## α-Al2O3 in R-3c, C on Al's site next to Hf on Al's site, charge +1, spin 1/2, about C3 symmetry, nucleus: Al with 6 O at 1.82 to 2.14 Å, 3.19 Å from the atom with the most spin, mean of 3 alike
r2SCAN on HSE06 geometries results
remark: this charge is never the stable one
e²qQ/h of ²⁷Al: 5.02 MHz
net unpaired spin inside the atomic Voronoi polyhedron: 0.006 electrons

## aluminum nitride (AlN), Sc_Al–Ti_Al, charge 0, spin 1/2, about Cs symmetry, nucleus: Al with 4 N at 1.85 to 1.90 Å, 3.19 Å from the atom with the most spin, mean of 2 alike
DD-PBE0 on HSE06 geometries results
e²qQ/h of ²⁷Al: 2.54 MHz
net unpaired spin inside the atomic Voronoi polyhedron: 0.004 electrons

## rutile SnO2 in P42/mnm, Al on Sn's site next to Nb on Sn's site, charge +1, spin 1/2, about Cs symmetry, nucleus: Al with 6 O at 1.90 to 2.17 Å, part of the defect, 2.03 Å from the atom with the most spin
r2SCAN on HSE06 geometries results
e²qQ/h of ²⁷Al: 5.13 MHz
net unpaired spin inside the atomic Voronoi polyhedron: -0.009 electrons